| Crystal | Symmetry | Case | Theory | Remark | Result |
|---|---|---|---|---|---|
| W2Nb2SSe7 | P3m1 | - | rVV10 | - | electronic density of states near the Fermi level (within about 0.4 eV) 0.434 states/eV per atom; Hill-averaged shear modulus G$_{H}$ 26.54 GPa; Young's modulus (Voigt–Reuss–Hill average) 67.63 GPa; elastic constant C$_{11}$ 156.0 GPa; elastic constant C$_{12}$ 45.07 GPa; elastic constant C$_{13}$ 12.36 GPa |
| Ba$_{2}$SrWO$_{6}$ | Fm$\bar{3}$m, No. 225 | on the lattice of Ba2CaWO6 | DFT-PBEsol | without LO-TO splitting | highest Γ-point phonon frequency 915 cm⁻¹ |
| YNi$_{2}$Zn$_{3}$ | P6/mmm, No. 191 | - | DFT-PBEsol | - | basal-plane ρλ 11.70 10⁻¹⁶ Ω m²; out-of-plane (c-axis) ρλ product 6.446 10⁻¹⁶ Ω m²; ν$_{H}$ 0.299; longitudinal sound velocity v$_{l}$ (polycrystalline) 5.123 km s⁻¹; aggregate shear-wave velocity V$_{S}$ 2.744 km s⁻¹; Debye temperature Θ$_{D}$ from the average sound velocity 371.8 K |
| V$_{4}$CN | P$\bar{3}$m1, No. 164 | - | AM05 | - | electronic density of states near the Fermi level (within about 0.2 eV) 0.540 states/eV per atom |
| MgCd$_{2}$WN$_{4}$ | I$\bar{4}$2m, No. 121 | - | M11 | - | calculated band gap E$_{g}$ 7.64 eV |
| CaPtN | P4/mmm | - | rev-vdW-DF2 | - | average volume per atom 16.4 Å³/atom |
| ScPt$_{2}$Cd | I$\bar{4}$m2, No. 119 | on the lattice of ScPt2In | hybrid DFT (HSE06) | - | calculated band gap E$_{g}$ 0.00 eV |
| ordered Ba$_{0.5}$Ca$_{0.5}$As | P$\bar{6}$m2, No. 187 | - | PET-OMat-S+D3(BJ) (machine-learned potential) | without LO-TO splitting | highest Γ-point phonon frequency 208 cm⁻¹ |
| NaCuO | I4/mmm, No. 139 | - | hybrid DFT (HSE06) | - | calculated smallest direct gap 2.812 eV |
| AlPOSe$_{3}$ | P1, No. 1 | - | DFT-PBEsol | - | average volume per atom 23.4 Å³/atom |
| AuAg$_{2}$Sn | P4/mmm, No. 123 | - | HSE12+SOC | - | min. optical phonon freq. at Γ (imag. as negative) 64.03 cm⁻¹ |
| VNi$_{3}$ | Fmmm, No. 69 | - | WC | - | electronic density of states near the Fermi level (within about 0.4 eV) 0.831 states/eV per atom |
| H$_{3}$BOF$_{4}$ | P$\bar{1}$, No. 2 | at 4.5 GPa | r2SCAN+D3(BJ) | without LO-TO splitting | highest Γ-point phonon frequency 3300 cm⁻¹ |
| Ni$_{6}$In$_{5}$Sn | R32, No. 155 | +0.75% shear strain between [0001] and [1-100] | AM05 | - | electronic density of states near the Fermi level (within about 0.4 eV) 0.545 states/eV per atom |
| ordered HfS$_{2}$Br$_{1.5}$Cl$_{0.5}$ | P1, No. 1 | - | DD-r2SCANH | - | calculated band gap E$_{g}$ 3.30 eV |
| BaScS$_{2}$F | P4/mmm, No. 123 | - | hybrid DFT (HSE06) | - | calculated band gap E$_{g}$ 2.26 eV |
| Ga$_{2}$AlAsSb$_{2}$ | P3m1, No. 156 | +2.25% uniaxial strain along [0001] | DFT-PBEsol | - | min. optical phonon freq. at Γ (imag. as negative) 44.23 cm⁻¹ |
| K$_{2}$CuBi | Cmcm, No. 63 | - | hybrid DFT (HSE06) | - | incompressibility 17 GPa |
| NaAlAsH | P6$_{3}$mc, No. 186 | at 9 GPa | DFT (r2SCAN) | - | calculated band gap E$_{g}$ 2.27 eV |
| TaFeIr$_{2}$ | I$\bar{4}$m2, No. 119 | - | MACE-MPA-0 (machine-learned potential) | not the ground state; without LO-TO splitting | highest Γ-point phonon frequency 184 cm⁻¹ |
| Na4Br2IClF4 | Amm2 | - | DFT-PBEsol | - | total (electronic + ionic) dielectric constant 5.7 |
| CoIrAg | I4mm, No. 107 | - | PET-OMat-S (machine-learned potential) | - | min. optical phonon freq. at Γ (imag. as negative) 93.26 cm⁻¹ |
| Sr$_{2}$Mn$_{2}$OSe$_{2}$F$_{2}$ | I4/mmm, No. 139 | - | DFT-PBEsol | - | calculated band gap E$_{g}$ 0.18 eV |
| ordered Sn$_{0.25}$Ge$_{0.75}$Se | P3m1, No. 156 | - | BEEF-vdW | doubtful: it relaxed to a cell whose proportions differ from the given one's by over 8% | heat of formation -0.27 eV atom⁻¹ |
| TaVN$_{2}$ | Pmn2$_{1}$, No. 31 | - | rMS-RPBEl | - | electronic density of states near the Fermi level (within about 0.2 eV) 0.535 states/eV per atom |
| Si$_{2}$Ge$_{3}$C | Imm2, No. 44 | - | DFT (LDA) | - | electronic density of states near the Fermi level (within about 0.4 eV) 0.046 states/eV per atom; Hill-averaged shear modulus G$_{H}$ 77.64 GPa; Young's modulus (Voigt–Reuss–Hill average) 187.6 GPa; maximum phonon frequency at Γ (simulation cell) 656.4 cm⁻¹; excess enthalpy over a mechanical mixture of Imm2 Si$_{5}$C and Imm2 Ge$_{5}$C 75.53 meV per atom; ν$_{H}$ 0.208 |
| hexagonal LiIBr2 | P63/mmc | - | HISS | - | average volume per atom 31.1 Å³/atom |
| Sr$_{2}$MgSb$_{2}$ | Cmc2$_{1}$, No. 36 | - | DFT (r2SCAN) | - | calculated band gap E$_{g}$ 1.27 eV |
| LiSn$_{2}$Cl$_{5}$ | P1, No. 1 | - | DFT-PBEsol | doubtful | effective mass of electrons 0.67 m0 |
| BeZn2Te3 | Imm2 | - | PET-MAD-S 1.6 (machine-learned potential) | - | average volume per atom 26.5 Å³/atom |
| NbWTiC$_{3}$ | Amm2, No. 38 | - | hybrid DFT (HSE06) | - | average volume per atom 10.8 Å³/atom |
| Al4Ga2SbAs5 | R3 | - | MACE-MPA-0 (machine-learned potential) | - | elastic constant C$_{44}$ 26.58 GPa; maximum phonon frequency at Γ (simulation cell) 323.7 cm⁻¹; excess enthalpy over a mechanical mixture of R3 Al$_{2}$GaSb$_{3}$ and R3 Al$_{2}$GaAs$_{3}$ 14.60 meV per atom; ν$_{H}$ 0.299; empirically estimated Vickers hardness 4.797 GPa; longitudinal sound velocity v$_{l}$ (polycrystalline) 5.138 km s⁻¹ |